According to HSE06@PBE, AlN has a calculated maximum bandgap in the neighbourhood of the Fermi energy of 5.619 eV and a calculated occupied-unoccupied gap of 5.619 eV. In the lab, AlN (P63mc) shows a band gap of 5.9 eV (hexagonal, 293 K).